Computed values

DFT-r2SCAN run on Sn2Pb9Si5 (R3m) finished: enthalpy of formation = 0.38 eV/atom
HISS run on NiPtTe₁₀ (C2/m, no. 12), -2% biaxial strain in the (001) plane finished: D(E) averaged from about 0.4 eV below to about 0.4 eV above EF = 0.261 states/eV per atom
DFT-r2SCAN run on ZrMn₂Pd₉ (P4/mmm, no. 123) finished: net magnetization = 0.77 μB/atom
DFT (LDA) run on Ti₂VS₂Se₄ (P3m1, no. 156) (remark: doubtful: it includes the strain energy of another functional's geometry) finished: enthalpy of formation = -0.97 eV/atom